First-principles data

| Compound | Symmetry | Case | Method | Remark | Smallest-magnitude principal value of the ⁶⁷Zn hyperfine tensor [MHz] | ⁶⁷Zn principal hyperfine coupling constant (intermediate in magnitude) [MHz] | ⁶⁷Zn HFC tensor eigenvalue of greatest magnitude [MHz] |
|---|---|---|---|---|---|---|---|
| wurtzite ZnO | - | Zn-site vacancy, charge -1, spin 1/2, about Cs symmetry, nucleus: Zn with 4 O at 1.94 to 2.00 Å, 2.0 Å from the atom with the most spin, mean of 2 alike | HSE06 | the isotropic part lacks core polarization | -16.3 | -17.2 | -21.8 |
| InGaZnO4 | P2/m | Sn on In's site next to a vacancy of In, Ga and Zn ordered in rows, charge -1, spin 1/2, on the In site with 6 O at a mean 2.19 Å and the In site with 6 O at a mean 2.19 Å, about C1 symmetry, nucleus: Zn with 5 O at 1.97 to 2.20 Å, 2.02 Å from the atom with the most spin | HSE06 | the isotropic part lacks core polarization | -13.6 | -19.2 | -19.6 |